First-principles data

the sulfur–chlorine neutral-atom pair in isolation (lowest-energy electronic solution found, interaction potential in units of the bare nucleus–nucleus Coulomb energy) was studied in scalar-relativistic r²SCAN (remark: not checked against measurements), where its screening function Φ(R = 1.6 Å) equals -9.51e-05 and its screening function Φ(R = 1.8 Å) equals -0.00123. an isolated pair of neutral Ca and Sn atoms (lowest electronic state found, the interaction energy over the bare nuclei's repulsion) was studied in scalar-relativistic r²SCAN (remark: not checked against measurements), where its screening function Φ(R = 0.6 Å) equals 0.0422, its screening function Φ(R = 0.7 Å) equals 0.0288, its screening function Φ(R = 0.8 Å) equals 0.0203, its screening function Φ(R = 0.9 Å) equals 0.0149, its screening function Φ(R = 1 Å) equals 0.0111 and its screening function Φ(R = 1.1 Å) equals 0.00840.